PBEsol predicts that H₄KRb₃ [Pm3̄m] has an electron effective mass of 0.50 m_e.
r²SCAN predicts that KNaTe [F4̄3m] has an electron effective mass of 0.28 m_e.
r²SCAN+D3(BJ) predicts that AlGaO2Cl2 [Pmm2] has an electron effective mass of 0.44 m_e.
LDA predicts that S₂Sc₂Se [Fdd2] has an electron effective mass of 0.38 m_e.